hydrolysis of the Si–O bond in the SiO₂ cluster model Si(OH)₃-OSi(OH)₃ by H2O in aqueous solution (1 further explicit water, in pure water, associative path) was studied in ωB97M-V/SMD//B3LYP-D4 (remark: this method missed its lab check), where its relative Gibbs energy of the pre-reactive complex (25 °C, separated reactants as zero) equals 3.2 kJ/mol, its relative Gibbs energy of TS1 (Si-O formation, 25 °C, separated reactants taken as zero) equals 58.2 kJ/mol, its Gibbs free energy of the intermediate (adduct) relative to the separated reactants at 25 °C equals 58.1 kJ/mol, its free energy of the second transition state (Si–O bond breaking and 2 hydrogen transfers) with respect to the isolated reactants at 25 °C equals 108.0 kJ/mol and its ΔGPC relative to isolated reactants (T = 25 °C) equals 21.4 kJ/mol.
An O atom (bonded to 1 In, 1 Ga and 2 Zn; 3.08 Å from the defect) at interstitial H (charge -1; as a hydroxyl; nearest metals Zn at 2.3 Å, Zn at 2.5 Å, In at 2.5 Å, In at 2.8 Å and Ga at 3.0 Å) in In-Ga-Zn oxide (amorphous, 3:1:1 metal atomic ratio) was studied in DFT-r2SCAN (remark: not checked against measurements; a learned potential made the glass; metals trap two of the electrons, and in HSE06 such forms are almost never as stable as charge +1; includes a lasting rearrangement of the glass; without the cell's charged background, about 0.2 eV higher per unit of positive charge; with the core hole its sign may differ), where its O 1s BE shift (initial state only) vs. mean O BE of the defect-free film equals 0.76 eV and its initial-state O 1s core-level binding energy shift relative to the same atom in the defect-free structure equals -0.06 eV.
gaseous MoCl(NCMe) (name: (acetonitrile)chloromolybdenum) was studied in PBE0-D3(BJ)//ωB97X-D3(BJ) (remark: not checked against measurements; a ground state's spin is unsure), where its first vertical ionization energy equals 7.16 eV, its adiabatic ionization energy equals 6.82 eV, its electron affinity at the fixed neutral geometry equals 0.30 eV and its adiabatic electron affinity EA_ad equals 0.82 eV.
Within PBE0-D3(BJ)//ωB97X-D3(BJ), the AlH⁺ + H₂O + 2e⁻ channel in electron ionization of gas-phase AlH(OH₂) (remark: not checked against measurements; a structure keeps a stray imaginary mode) is found to have a thermochemical onset at 0 K of 8.53 eV.
An In atom (bonded to 5 O; to 4 O without the defect; 2.42 Å from the defect) at interstitial H (charge -1; as a hydroxyl; nearest metals In at 2.4 Å, Zn at 2.5 Å, Ga at 2.6 Å, Zn at 2.9 Å and In at 3.0 Å) in a-InGaZnO₄ was studied in DFT-r2SCAN (remark: such values missed their lab check, which had only other elements; a learned potential made the glass; the structure isn't a minimum in HSE06; it may ionize in a larger cell; metals trap two of the electrons, and in HSE06 such forms are almost never as stable as charge +1), where its C_Q(¹¹⁵In) equals -314 MHz and its ηQ equals 0.86.
Within TASK, interstitial O near the interface of amorphous HfO2 on amorphous InGaZnO4 (0.5 Å into the amorphous HfO2 from interface 1, bonded to 1 O + 1 Zn at charge +2, bonded to 1 Hf + 1 In + 1 Zn at charge -2) (remark: one site in one model; includes a wider rearrangement of the stack; the defect moves or rebonds away from this site; not converged with the cell's size; its depth differs with its charge; the same calculation in HSE06 missed its lab check) is found to have an effective electron correlation energy, U_eff, of the defect in charge state -1 of -0.60 eV.
Within r2SCAN+rVV10, a free-standing (111) slab of polar orthorhombic (Pca21) HfO₂ with 6 cation layers (polar c axis, 1×2 supercell, 2 OH⁻ adsorbed on the positive surface and as many H⁺ on the negative surface per 90 Å² cell) (remark: not checked against measurements) is found to have a ⟨q_Bader⟩ of cations in cation layer 1 (numbered from the surface that P points to) of 2.65 e, a ⟨q_Bader⟩ of cations in cation layer 2 (numbered from the surface that P points to) of 2.66 e, a ⟨q_Bader⟩ of cations in cation layer 3 (numbered from the surface that P points to) of 2.67 e, a ⟨q_Bader⟩ of cations in cation layer 4 (numbered from the surface that P points to) of 2.66 e, a ⟨q_Bader⟩ of cations in cation layer 5 (numbered from the surface that P points to) of 2.67 e and a ⟨q_Bader⟩ of cations in cation layer 6 (numbered from the surface that P points to) of 2.64 e.
Within LC-ωPBE-D3(BJ)/SMD//B3LYP-D4, the aqueous cleavage of the Si-N bond of SiF3-N(SiH3)2 (a cluster model of silicon nitride) by NH2OH (by its O) (3 additional explicit water molecules, 1 M etchant, associative mechanism) (remark: this method missed its lab check) is found to have a ΔG(INT3, adduct) vs. separated reactants at 25 °C of 14.3 kJ/mol, a ΔG‡ of TS4 (Si–N bond scission) measured from the separated reactants at 25 °C of 27.0 kJ/mol and a ΔGPC relative to isolated reactants (T = 25 °C) of -39.0 kJ/mol.
Within r2SCAN+rVV10, the reaction NH3(g) → NH2* + H* (dissociative adsorption) at the two atoms of one dimer (bare Ge and bare Ge) on clean Ge(001)-2×1 (2.56 nm² cell) is found to have a R(N-Ge) in the transition-state geometry, new bond of 1.96 Å, a R(H-Ge) in the transition-state geometry, new bond of 1.73 Å, a TS bond length of the N–H bond that is cleaved of 1.56 Å and a lower bound on the imaginary frequency of the transition state of 1193 1/cm.
Within HSE06 ΔSCF on r2SCAN+rVV10 geometries, a surface O atom (bonded to H and 2 Al; donating an H bond to O; 2.5 Å below the adsorbate-free surface's top heavy atom) beside intact adsorbed TiI4 on amorphous Al₂O₃ with 7.2 OH groups/nm² (coverage 0.90 × 10¹⁴ cm⁻²) (remark: its lab check passed, but had no case like this; one small patch, and a learned potential made the glass; the surface is metastable, as it has a lower form; partly dissociated, with a bond stretched by over 18%; a bond of the surface opens) is found to have an O 1s core-level binding energy (CLBE, from the surface's pre-adsorption vacuum level, aligned to one measured peak) of 537.80 eV and an O 1s BE shift from the substrate signal of 1.81 eV.
Al adatom overlayer on Ru(101̄5) (slab area 1.35 × 10⁻¹⁴ cm² per cell) was studied in optB88-vdW//rev-vdW-DF2 (remark: not checked against measurements), where its adsorbate formation energy averaged over the layer, 0.7 nm⁻², taking Al(s) as the zero of energy for Al equals -1.89 eV, its adsorbate formation energy averaged over the layer, 3.0 nm⁻², taking Al(s) as the zero of energy for Al equals -1.84 eV, its adsorbate formation energy averaged over the layer, 5.9 nm⁻², taking Al(s) as the zero of energy for Al equals -1.83 eV, its adsorbate formation energy averaged over the layer, 11.8 nm⁻², taking Al(s) as the zero of energy for Al equals -1.55 eV, its adsorbate formation energy averaged over the layer, 14.8 nm⁻², taking Al(s) as the zero of energy for Al equals -1.27 eV and its adsorbate formation energy averaged over the layer, 17.7 nm⁻², taking Al(s) as the zero of energy for Al equals -1.05 eV.
Within PBE0-D3(BJ)//ωB97X-D3(BJ), the gas-phase dissociation MoO2Cl2(py) → MoO2Cl2 + pyridine (py: pyridine) (remark: not checked against measurements) is found to have a dissociation energy at 0 K of 0.79 eV.
dissociative electron attachment to gas-phase CuCl(C₂H₄) producing CuCl⁻ and C₂H₄ was studied in PBE0-D3(BJ)//ωB97X-D3(BJ) (remark: not checked against measurements), where its thermochemical onset at 0 K equals 0.31 eV.
the aqueous half-reaction [SnF2(OH)4]²⁻ + 2 H⁺ + 2 e⁻ ⇌ [SnF2(OH)2]²⁻ + 2 H2O was studied in ωB97M-V/C-PCM//B3LYP-D4 with no outer waters (remark: the same calculation in ωB97M-V/SMD missed its lab check), where its standard reduction potential vs. SHE equals -0.08 V.
Within DFT-r2SCAN, cerium-doped Hf₀.₅Zr₀.₅O₂ in the polar Pca2_1 phase, Ce on 6.25% of cation sites (ε = -1% (biaxial), (001) film, Hf₁₅Zr₁₅Ce₂O₆₄ SQS supercell, uniform P reversal, spacer and polar layers trading places) (remark: not checked against measurements) is found to have an activation barrier for ferroelectric switching of 52.3 meV per formula unit, a reaction energy of polarization switching, E_final − E_initial, without dopant rearrangement of -0.4 meV per formula unit and a spontaneous polarisation along c, taken as half the switched charge of 52.6 μC cm⁻².
Within DD-RSH-CAM, F_O in HZO (Cmmm) (occupying the 4g lattice site, which has 1 hafnium and 2 zirconium nearest neighbours at 2.10 Å on average) (remark: a lower state may be missing; the carriers may be the host's own; a charge may not be stable; this method missed its lab check) is found to have a (0/-) CTL above the VBM of 6.16 eV and a (0/-) CTL below the CBM of 0.29 eV.
The nearest metal to an H on metal at an O vacancy holding one H (charge -1; with two electrons trapped on metals) in amorphous In-Ga-Zn oxide (In:Ga:Zn = 4:2:3) was studied in HSE06 on r2SCAN geometries (remark: such values missed their lab check, which had only other elements; a learned potential made the glass; most sites may ionize in a larger cell; some sites include a lasting rearrangement of the glass; most sites are probably less stable than at charge +1), where its mean absolute ¹¹⁵In NQCC (C_Q) for 5 sites occupied by In equals 216 MHz, its min abs(C_Q) for ¹¹⁵In over 5 sites where that atom is In equals 157 MHz, its largest absolute ¹¹⁵In quadrupole coupling constant C_Q among 5 sites where the atom is In equals 315 MHz and its 1σ dispersion in the magnitude of C_Q (e²qQ/h) for ¹¹⁵In over 5 indium sites equals 62 MHz.
Within ωB97M-V//ωB97X-D3(BJ), the gas-phase silylation Ru(dmpd)2 + SiH4 → Ru(SiH3)(dmpd) + Hdmpd (Hdmpd: 2,4-dimethyl-1,3-pentadiene, dmpd: 2,4-dimethylpentadienyl) (remark: not checked against measurements; the saddle lies below the separated products; part of the path wasn't followed, so the barrier may be higher) is found to have a ΔH‡(298 K) relative to separated reactants on the singlet surface of 57.2 kJ/mol.
Within HSE06 (partly with r2SCAN force constants) + T-matrix and Boltzmann transport, Ta_B in zinc-blende boron phosphide (F4̄3m) (charge-neutral, N↑ − N↓ = 2) (remark: the same calculation in r2SCAN missed its lab check; leaves out scattering by the defect's spin or reorientation; from a small supercell, whose images affect the defect strongly) is found to have a κL at room temperature with 1 × 10¹⁷ defects/cm³ of 528 W/(m K), a phonon thermal conductivity at room temperature and a defect density of 1 × 10¹⁸ cm⁻³ of 486 W/(m K), a lattice thermal conductivity (LTC) with 1 × 10^19 defects/cm^3 at room temperature of 322 W/(m K) and a κL at room temperature with 1 × 10²⁰ defects/cm³ of 110 W/(m K).
perovskite SrTiO₃ with 4 Sr replaced by Ca in a supercell of 8 formula units (one quasi-random cell, (110) film clamped to the lattice of SrRuO3, space group P1, pseudocubic axes a ≤ b) was studied in DFT-PBEsol (remark: not checked against measurements; the perovskite cell's tilts and polarity may come from its cation order; functionals give different space groups; for one orientation of the dopants; the cell is polar, so this may be a frozen ferroelectric's response; omits the quantum motion that keeps real SrTiO3 non-polar; includes local shifts around the defects), where its ionic polarization calculated from formal charges equals 29.9 μC cm⁻².
Within LDA on r2SCAN+rVV10 geometries, a (001)-oriented ferroelectric PbTiO₃ film (P4mm) sandwiched between short-circuited rhodium-terminated RhAl(001) electrodes (17 cation-containing layers, TiO₂ facing the electrodes, RhAl of CsCl type strained into registry with the film, atomically abrupt, monodomain) (remark: not checked against measurements; the electrode is strained by up to 7.8%; carriers spilled into the film in r2SCAN+rVV10, so barriers and fields reflect a pinned band edge, not the interface) is found to have an out-of-plane internal field E_int in the film (positive if parallel to the polarization) of -2.8 MV/cm.
an orthorhombic (Pca2_1) Hf₀.₅Zr₀.₅O₂(001) ferroelectric capacitor with W(110) electrodes at zero bias (8 cation planes thick, ordered alloy, bcc W strained to fit the film, abrupt single-domain model, polarization counted from cubic fluorite, with 1/2 H added for each outermost cation at its top interface, at the bottom electrode) was studied in PBEsol with a finer k-mesh on r2SCAN+rVV10 geometries (remark: the same calculation in r2SCAN+rVV10 missed its lab check; includes any change in the interface's bonding), where its change in electron barrier height on polarisation reversal (pointing away from the electrode minus towards it) equals -0.26 eV.
Within DFT-r2SCAN, B_Ga in wurtzite gallium nitride (P6₃mc) (charge 0, C3v symmetry, local vibrational mode: the 4th highest of 4, in a phonon gap) (remark: its lab check passed, but had no case like this) is found to have a change in harmonic wavenumber when the defect's boron-11 atom is replaced by boron-10 of 4.3 1/cm.
Within rev-vdW-DF2, MoBr₄/MoSi₂(110) (tetragonal phase, Mo/Si-terminated) (remark: this method missed its lab check on binding energies) is found to have a Gibbs free energy change on adsorption (harmonic) at 200 °C and 10 Pa of -3.96 eV, a Gibbs free energy change on adsorption (harmonic) at 300 °C and 10 Pa of -3.66 eV and a Gibbs free energy change on adsorption (harmonic) at 400 °C and 10 Pa of -3.36 eV.
Within DFT-r2SCAN, O on N's site in a stack of amorphous HfO2 and amorphous SiO2 between TiN(001) electrodes with 1.7 more O per nm² (4.2 Å inside the electrode from interface 1 (with the amorphous HfO2), at a site bonded to 6 Ti, 8.6×10¹³ per cm²) (remark: one site in one model) is found to have a shortest bond length of the O atom, to Ti of 2.14 Å and a charge state of the O atom by Bader charge partitioning of -1.47 e.
Within r2SCAN-D4//ωB97X-D3(BJ), gaseous CF3CH2CHF2 (name: 1,1,1,3,3-pentafluoropropane) (remark: not checked against measurements; the ion is at best metastable) is found to have an adiabatic electron affinity (anion optimises to a rearranged structure) of -0.18 eV and an anion vertical detachment energy (after anion rearrangement) of 2.06 eV.
MoOBr adsorbed on Mo(111) was studied in rev-vdW-DF2 (remark: this method missed its lab check on binding energies), where its Gibbs free energy change on adsorption (harmonic) at 200 °C and 10 Pa equals -5.53 eV, its Gibbs free energy change on adsorption (harmonic) at 300 °C and 10 Pa equals -5.23 eV and its Gibbs free energy change on adsorption (harmonic) at 400 °C and 10 Pa equals -4.94 eV.
Within rev-vdW-DF2//r2SCAN+rVV10, the reaction Hf(OiPr)4 → C12H27HfO4* + H* (by C-H scission; Hf(OiPr)4 = tetraisopropoxohafnium) at a full inhibitor layer of butanethiol (bound by BuSH → C4H9* + S* + ½ H2; 2.7 per nm²) on bare W(110) (1.48 nm² cell) (remark: not checked against measurements; an unconfirmed saddle; its electronic state is in doubt) is found to have an ETS − EIS, with the adsorbed state as initial state (IS) of 1.48 eV.
Within r2SCAN with HSE06 band edges, Pdᵢ in anatase titanium dioxide (each chemical potential set to the energy per atom of the pure element) (remark: a lower state may be missing; not checked against measurements) is found to have a defect formation energy at mid-gap of 0.51 eV and a most stable charge state with the Fermi level at midgap of 2 e.
Within PBE0-D3(BJ)//ωB97X-D3(BJ), the gas-phase dissociative ionization e⁻ + Si(NMe2)(OEt) → Si(OEt)⁺ + NMe2 + 2 e⁻ (remark: not checked against measurements) is found to have a thermochemical onset at 0 K of 10.03 eV.
SiHOCH3 adsorbed on Si-terminated HfSi(210) (axes b < c < a) was studied in rev-vdW-DF2, where its silicon–hydrogen bond length in the adsorbate equals 1.51 Å.
Within HSE06 ΔSCF on r2SCAN+rVV10 geometries, a surface Si atom (bonded to 3 O, and to O of the adsorbate; 1.8 Å below the adsorbate-free surface's top heavy atom) beside the adsorbed product of the step OH* + MeSO3H → O3SMe* + H2O on amorphous SiO₂ with 4.1 OH groups/nm² (coverage 0.69 × 10¹⁴ cm⁻²) (remark: its lab check passed, but had no case like this; one small patch, and a learned potential made the glass; the surface is metastable, as it has a lower form; the product may have lower forms) is found to have a Si 2p3/2 core-level binding energy (CLBE, from the surface's pre-adsorption vacuum level, aligned to one measured peak) of 109.42 eV and a Si 2p3/2 BE shift from the substrate signal of 0.51 eV.